First-principles data

MgZr2Pt (P4mm) by r²SCAN → ρλ product along the least favorable axis 24.5 ×10⁻¹⁶ Ω m²
Y<sub>3</sub>Mg<sub>3</sub>IrCuAu (P-6, #174) by r²SCAN → ρλ product along the least favorable axis 24.7 ×10⁻¹⁶ Ω m²
SrMgAu (P4/nmm, #129) by r²SCAN → ρλ product along the least favorable axis 25.1 ×10⁻¹⁶ Ω m²
Sr<sub>2</sub>Pd<sub>5</sub>Au<sub>12</sub> (R-3m, #166) by r²SCAN → ρλ product along the least favorable axis 22.7 ×10⁻¹⁶ Ω m²